DFT results

With HISS, we obtain for a neutral Pd-on-Bi antisite in Pd5Ag2Bi (space group C2/m) (32-atom cell) a density of states within about 0.4 eV of the Fermi level of 0.267 states/eV per atom.

With r2SCAN+D3(BJ)-ATM, we obtain for a neutral vacancy on the tantalum sublattice (8-fold site) in Ta-W compound Ta8W (space group I4/mmm, no. 139) (27-atom cell) a density of states within about 0.4 eV of the Fermi level of 1.126 states/eV per atom.

With GAM, we obtain for a neutral vacancy on the silver sublattice in Au-Ag compound Au5Ag2 (space group P-1, no. 2) (28-atom cell) a density of states within about 0.4 eV of the Fermi level of 0.266 states/eV per atom.

Calculations on Pt2Ni3Cu5 (space group P-6m2) with DFT-LDA yield a density of states within about 0.4 eV of the Fermi level of 0.990 states/eV per atom.

With DFT (PBEsol), we obtain for tin incorporated on the gallium sublattice in Co-Ga compound Co7Ga (space group Fm-3m, no. 225) (1 in 4) a density of states within about 0.4 eV of the Fermi level of 1.382 states/eV per atom, a spin polarisation near the Fermi level of -55.17 %, a net spin moment of the cell of 39.25 μB and a largest spin moment on one atom of 1.570 μB.

Calculations on a neutral vacancy on the platinum sublattice (12-fold site) in calcium platinum antimonide (CaPt5Sb) (space group P-1, no. 2) (42-atom cell) with DFT (PBEsol) yield a density of states within about 0.4 eV of the Fermi level of 0.581 states/eV per atom.

Calculations on CoNi6Ge (space group Cm) (close pair) with DFT (PBEsol) yield a density of states within about 0.4 eV of the Fermi level of 1.238 states/eV per atom, a spin polarisation near the Fermi level of -44.86 %, a net spin moment of the cell of 7.549 μB, a largest spin moment on one atom of 1.800 μB and an interaction energy of the pair (negative for attraction) of 0.095 eV.

Calculations on zirconium nickel silicide (ZrNiSi) (space group Pnma, no. 62) with DFT (PBEsol) yield a density of states within about 0.4 eV of the Fermi level of 0.483 states/eV per atom.

Calculations on a neutral vacancy on the palladium sublattice (site 1 of 2) in Hf-Fe-Pd compound HfFePd6 (space group P63/mmc, no. 194) (32-atom cell) with DFT (PBEsol) yield a density of states within about 0.4 eV of the Fermi level of 0.604 states/eV per atom, a spin polarisation near the Fermi level of -29.65 %, a net spin moment of the cell of 16.22 μB and a largest spin moment on one atom of 3.403 μB.

Calculations on Ti2Mo6CN3 (space group C2) with DFT-LDA yield a density of states within about 0.4 eV of the Fermi level of 0.478 states/eV per atom.

Calculations on a neutral vacancy on the tellurium sublattice (next to 1 Ag and 3 Ni) in silver nickel telluride (AgNi5Te8) (space group I-4m2, no. 119) (28-atom cell) with r2SCAN meta-GGA yield a density of states within about 0.4 eV of the Fermi level of 0.578 states/eV per atom.

Calculations on gallium incorporated on the silicon sublattice (site 2 of 3) in WGeSi (space group Fmm2, no. 42) (1 in 12) with r2SCAN meta-GGA yield a density of states within about 0.4 eV of the Fermi level of 0.197 states/eV per atom.